Computed values

With r2SCAN shifted to the HSE06 gap, we obtain for As2 Co1 Rh1 Ti2 (Pm, no. 6) a refractive index at long wavelengths of 4.06, an electronic permittivity of 16.5, a refractive index at 589 nm of 5.30, a birefringence at long wavelengths of 0.040, a birefringence at 589 nm of 0.170 and an onset of direct absorption at 1 per μm of 1.98 eV.